First-principles data

Q: What does PBE give for As substituting for S (As_S) in a sheet of SnS2 (1/24 substitution)?
A: The net spin moment of the cell is 1 μB and the largest spin moment on one atom is 0.169 μB.

Task: estimate the PBE result for V substituting for W in MoWO6 (P4mm) (1 in 4) (remark: doubtful).
Answer: net spin moment of the cell 0.110 μB and largest spin moment on one atom 0.012 μB